compound  symmetry  case  theory  result
AlGaCu₂O₄  P3̄m1, no. 164  (101̄0)-oriented surface, 7.6 Å thick  PBEsol  mean distance to the nearest neighbour 1.860 Å; distance between the film's outermost nuclei 6.888 Å; shortest distance between two atoms 1.827 Å
orthorhombic dinickel germanide  -  (010)-oriented surface, 7.6 Å thick  PBEsol  mean distance to the nearest neighbour 2.357 Å; distance between the film's outermost nuclei 6.028 Å; shortest distance between two atoms 2.325 Å
SnSb  -  (001) film, about 9 Å thick, with Ga for the outermost Sn  PBEsol  mean distance to the nearest neighbour 2.857 Å; height between the outermost atoms 5.898 Å; distance from a replaced site to the nearest atom of the rest of the film 2.765 Å
cubic scandium dodecaboride  -  (001)-oriented surface, 3.7 Å thick  PBEsol  mean distance to the nearest neighbour 1.732 Å; distance between the film's outermost nuclei 2.474 Å; shortest distance between two atoms 1.643 Å
tantalum nickel sulfide (Ta₂NiS₅)  Cmcm, no. 63  two-dimensional structure, 1 layer thick  PBE+D3(BJ)  mean distance to the nearest neighbour 2.345 Å; height between the outermost atoms 4.170 Å; lattice constant a 3.368 Å; lattice constant b 14.97 Å
Ga2NP  R3m  (11-20) surface, 7.1 Å film  PBE  mean distance to the nearest neighbour 2.030 Å; distance between the film's outermost nuclei 6.390 Å; shortest distance between two atoms 1.894 Å
PtSnSe₄  P2₁/m, no. 11  two-dimensional structure, 1 layer thick  rev-vdW-DF2  mean distance to the nearest neighbour 2.584 Å; height between the outermost atoms 3.257 Å; lattice constant a 3.784 Å; lattice constant b 13.01 Å
PbSbAsO₆  P312, no. 149  (112̄0)-oriented surface, 10.3 Å thick  PBEsol  mean distance to the nearest neighbour 1.912 Å; distance between the film's outermost nuclei 10.08 Å; shortest distance between two atoms 1.699 Å
Al2NP  P3m1  (11-20) surface, 5.2 Å film  PBEsol  mean distance to the nearest neighbour 1.967 Å; distance between the film's outermost nuclei 4.327 Å; shortest distance between two atoms 1.809 Å
AgCaAs  P6₃/mmc, no. 194  (112̄0)-oriented surface, 11.1 Å thick  r2SCAN  mean distance to the nearest neighbour 2.715 Å; distance between the film's outermost nuclei 9.263 Å; shortest distance between two atoms 2.526 Å
trirutile-type magnesium tantalate  -  (100)-oriented surface, 9.5 Å thick  PBEsol  mean distance to the nearest neighbour 1.913 Å; distance between the film's outermost nuclei 9.180 Å; shortest distance between two atoms 1.802 Å
Ga₃PtY  I4̄m2, no. 119  (100)-oriented surface, 6.1 Å thick  PBEsol  mean distance to the nearest neighbour 2.596 Å; distance between the film's outermost nuclei 5.002 Å; shortest distance between two atoms 2.465 Å
indium bismuthide (InBi)  -  (100) surface slab, thickness ≈ 12 Å, As substituted for the outermost Bi  PBEsol  mean distance to the nearest neighbour 2.877 Å; height between the outermost atoms 9.281 Å; distance from a replaced site to the nearest atom of the rest of the film 2.721 Å
AlIn₂As₂Sb  P3m1, no. 156  (112̄0)-oriented surface, 6.5 Å thick  PBEsol  mean distance to the nearest neighbour 2.575 Å; distance between the film's outermost nuclei 4.908 Å; shortest distance between two atoms 2.426 Å
NiCoSi₂  P4/mmm, no. 123  (110)-oriented surface, 9.8 Å thick  PBEsol  mean distance to the nearest neighbour 2.338 Å; distance between the film's outermost nuclei 7.988 Å; shortest distance between two atoms 2.253 Å
strontium disilicide (SrSi₂)  P4₁32, no. 213  (001)-oriented surface, 8.2 Å thick  r2SCAN  mean distance to the nearest neighbour 2.596 Å; distance between the film's outermost nuclei 6.893 Å; shortest distance between two atoms 2.309 Å
Al₂VSc  Pmmm, no. 47  (110)-oriented surface, 6.9 Å thick  PBEsol  mean distance to the nearest neighbour 2.626 Å; distance between the film's outermost nuclei 5.115 Å; shortest distance between two atoms 2.441 Å
gallium arsenide (GaAs)  -  (110)-oriented surface, 8.1 Å thick  PBE  mean distance to the nearest neighbour 2.479 Å; distance between the film's outermost nuclei 6.636 Å; shortest distance between two atoms 2.466 Å
GaAlAs2  Cm  (010) surface, 4.0 Å film  r2SCAN  mean distance to the nearest neighbour 2.390 Å; distance between the film's outermost nuclei 2.436 Å; shortest distance between two atoms 2.385 Å
TaTiC  P3m1, no. 156  (112̄0)-oriented surface, 10.7 Å thick  PBEsol  mean distance to the nearest neighbour 2.086 Å; distance between the film's outermost nuclei 9.057 Å; shortest distance between two atoms 2.018 Å
NiNbSi  F4̄3m, no. 216  (110)-oriented surface, 4.0 Å thick  PBE  mean distance to the nearest neighbour 2.382 Å; distance between the film's outermost nuclei 2.119 Å; shortest distance between two atoms 2.339 Å
CSi₂  Imm2, no. 44  (100)-oriented surface, 9.7 Å thick  PBE  mean distance to the nearest neighbour 1.950 Å; distance between the film's outermost nuclei 9.315 Å; shortest distance between two atoms 1.805 Å
L10 AuPd  -  (110)-oriented surface, 12.0 Å thick  PBEsol  mean distance to the nearest neighbour 2.798 Å; distance between the film's outermost nuclei 10.02 Å; shortest distance between two atoms 2.780 Å
Na3ScCl6  P21/c  (010) surface, 3.6 Å film  PBE  mean distance to the nearest neighbour 2.497 Å; distance between the film's outermost nuclei 2.817 Å; shortest distance between two atoms 2.374 Å